Computed values

Compound	Case	Functional	Remark	Result
amorphous HfO$_2$ with a surface OH density of 6.7 nm⁻²	reaction O-H* + AlMe2Cl → O-AlMeCl* + CH4 (first ligand exchange), 1.19 nm² supercell	HSE06-D3(BJ)//r²SCAN+rVV10	not checked against measurements; includes a rearrangement of the surface; one patch of a glass that a learned potential made; other bonds change too	pre-reaction adsorption energy (negative = energetically favorable) -2.20 eV
(2×2) reconstruction of clean InAs(111)B	reaction AsH3(g) → AsH2* + H* (dissociative adsorption) at two atoms of one trimer (bare As and bare As), 1.92 nm² surface cell	RPBE//r²SCAN+rVV10	not checked against measurements	ΔE$_{ads}$ before reaction (negative if bound) 0.18 eV
β-phase Si$_3$N$_4$(0001) with surface densities of 6.0 nm⁻² for fluorine and 6.0 nm⁻² for NH	etch step (*N)2(*NH)SiF + Cl(g) → (*N)2SiClF + *NH• (Cl• breaking the Si-N back bond (to *NH), from the Si side), 1.50 nm² surface cell	r²SCAN+rVV10	not checked against measurements; the gas has taken charge in one state, which semilocal DFT tends to put too low; without the halogen atom's spin-orbit coupling	adsorption energy of the reactant in the initial state, negative when bound -0.50 eV
Si(110), with one H on each top Si atom	etch step (*Si)(*SiH)2Si• + CH3Cl(g) → (*Si)(*SiH)2SiCl + CH3(g) (the dangling bond taking Cl from CH3Cl), 1.25 nm² cell	r²SCAN+rVV10	not checked against measurements	energy of adsorption before reaction (negative = favourable) -0.19 eV; net energy change from isolated reactants to isolated products -0.59 eV; reaction energy before product desorption (relative to isolated reactants) -0.68 eV; desorption energy of the gas-phase product 0.10 eV
Si$_{0.5}$Ge$_{0.5}$(100): OH on each dimer Si, H on each dimer Ge, on alternate sides of the row	etch step (*GeH)(*Si)2Si(OH) + HBr(g) → (*GeH)(*Si)SiBr(OH) + *SiH (HBr breaking the Si-Si back bond), before the step the site Si has bonds of 1.66 (to O), 2.35 and 2.37 (to Si) and 2.47 Å (to Ge), 1.22 nm² slab cell	ωB97M-V//r²SCAN+rVV10	not checked against measurements; one random arrangement of the alloy	adsorption energy of the reactant in the initial state, negative when bound -0.38 eV; best-site reaction energy, ΔE$_r$, with the separated reactants as the zero of energy -0.78 eV
SiO$_2$(101) (α-cristobalite, 4.9 single silanols/nm²)	reaction O-SiMe(OMe)2* + H2O → O-SiMe(OH)(OMe)* + MeOH (co-reactant's ligand exchange; following O-H* + SiMe(OMe)3 → O-SiMe(OMe)2* + MeOH; the grafted Si is bonded to one O of the surface), 1.63 nm² supercell	rev-vdW-DF2//r²SCAN+rVV10	not checked against measurements	pre-reaction adsorption energy (negative = energetically favorable) -0.69 eV; net energy change from isolated reactants to isolated products 0.10 eV; energy of the separated products relative to the separated reactants for the best site identified -0.02 eV; reaction energy ΔE$_r$ before product desorption, referenced to the separated reactants -0.70 eV; desorption energy of the gas-phase product 0.81 eV
fluorinated β-Ga2O3(010), with 11.6 F per nm²	ligand transfer F* + Htfac → tfac* + HF (tfac = trifluoroacetylacetonate), which hands tfac to a top Ga atom (originally bonded to 3 F and 2 O), 1.37 nm² cell	r²SCAN+rVV10	not checked against measurements; the surface is metastable, as it has a lower form	adsorption energy of the reactant in the initial state, negative when bound -1.81 eV; energy of reaction between the separated reactants and the separated products -0.72 eV; energy change of reaction at infinite separation of reactants and products, using the lowest-energy form of the surface found -0.88 eV
H-terminated Ge(111) (one H per surface Ge atom)	etch step (*Ge)GeH3 + HF(g) → *GeH + GeH3F(g) (HF breaking the last Ge-Ge back bond), 1.25 nm² surface cell	r²SCAN+rVV10	not checked against measurements	energy of adsorption before reaction (negative = favourable) -0.18 eV; net energy change from isolated reactants to isolated products 0.11 eV; reaction energy before product desorption (relative to isolated reactants) -0.05 eV; desorption energy of the gas-phase product 0.16 eV
GaN(0001) at θ(F) = 0.75 ML with respect to top-layer Ga	ligand transfer F* + Hhfac → hfac* + HF, which hands hfac to a top Ga atom (originally bonded to 3 N and 3 F), 1.40 nm² surface cell	ωB97M-V//r²SCAN+rVV10	not checked against measurements; other bonds change too; the polar slab has an unscreened field	adsorption energy of the reactant in the initial state, negative when bound -2.04 eV; energy of reaction between the separated reactants and the separated products -1.33 eV; ΔE from separated reactants to adsorbed products, prior to desorption -2.67 eV; product desorption energy 1.34 eV
clean 2×1 surface of pseudomorphic Ge$_{0.875}$Sn$_{0.125}$(001) with the Ge in-plane lattice parameter (in-plane strain −1.9%)	reaction SiH3CH3(g) → SiH2CH3* + H* (dissociative adsorption) at the two atoms of one dimer (bare Ge and bare Ge), 2.56 nm² surface cell	rev-vdW-DF2//r²SCAN+rVV10	not checked against measurements; one random arrangement of the alloy	ΔE$_{ads}$ before reaction (negative if bound) -0.40 eV; energy of reaction, from isolated reactants to product -1.05 eV
pristine MgO(100) surface	ligand transfer O* + TaF5 → O-TaF4* + F*, which hands F to a top Mg atom (originally bonded to 5 O), 1.41 nm² surface cell	r²SCAN+rVV10	not checked against measurements	adsorption energy of the reactant in the initial state, negative when bound -3.35 eV; reaction energy referenced to the separated reactants -0.64 eV
bare anatase TiO2(101)	reaction ZrCl4 → ZrCl3* + Cl* (dissociative adsorption), 1.16 nm² cell	RPBE//r²SCAN+rVV10	not checked against measurements	pre-reaction adsorption energy (negative = energetically favorable) -0.22 eV; reaction energy ΔE$_r$ with respect to the isolated reactants -0.02 eV; ΔE$_r$ (separated reactants → product) at the best site found 0.09 eV
amorphous Al$_2$O$_3$ with 7.2 OH/nm²	reaction O-H* + SiH3(NiPr2) → O-SiH3* + HNiPr2 (first ligand exchange), 1.11 nm² surface cell	ωB97M-V//r²SCAN+rVV10	not checked against measurements; one patch of a glass that a learned potential made	ΔE$_{ads}$ before reaction (negative if bound) -0.96 eV; E(separated products) − E(separated reactants) -0.76 eV; ΔE$_{rxn}$ from the separated reactants to the separated products, at the most favourable site found -1.02 eV; energy of the adsorbed products relative to the separated reactants, before desorption -1.23 eV; desorption energy of the gaseous product 0.47 eV
bare Ge(001)-2×1 surface	reaction Si2H6(g) → Si2H5* + H* (dissociative adsorption; Si2H5 goes to the P atom and H to the Ge atom) at the two atoms of one dimer (bare Ge and bare P), 2.56 nm² surface cell	r²SCAN+rVV10	not checked against measurements	ΔE$_{ads}$ before reaction (negative if bound) -0.52 eV; energy of reaction, from isolated reactants to product -1.50 eV
hydroxylated bixbyite In2O3(111), with 3.4 bridging OH per nm²	reaction O-Sn(iPr)(NMe2)2* + H2O → O-Sn(iPr)(NMe2)(OH)* + HNMe2 (co-reactant's ligand exchange; following O-H* + Sn(iPr)(NMe2)3 → O-Sn(iPr)(NMe2)2* + HNMe2; the grafted Sn is bonded to one O of the surface), 1.78 nm² cell	HSE06-D3(BJ)//r²SCAN+rVV10	not checked against measurements	ΔE$_{ads}$ before reaction (negative if bound) -0.71 eV; E(separated products) − E(separated reactants) 0.19 eV; ΔE$_{rxn}$ from the separated reactants to the separated products, at the most favourable site found -0.10 eV; energy of the adsorbed products relative to the separated reactants, before desorption -1.13 eV; desorption energy of the gaseous product 1.32 eV